Compound & Symmetry & Functional & Remark & Result \\
\hline
Hf$_2$PtCu & P2$_1$/m & r²SCAN, from the Fermi surface & - & mean plasma frequency 3.04 eV \\
Zn2Ge2SbP3 & C2 & a search for surface states (r²SCAN) & may differ on a face or cut of like energy & calculated extent of unoccupied surface states into the band gap 0.46 eV; calculated energy by which filled surface states extend into the bandgap 0.00 eV; calculated total extent of surface states into the band gap 0.46 eV \\